Simulation summary

Crystal, Symmetry, Functional, avg. NN distance at the Cd site (2 neighbors) [angstrom]
C2H6Cd, No. 14, r2SCAN+D3(BJ), 2.130
Sr2AgCd, No. 11, r2SCAN, 2.900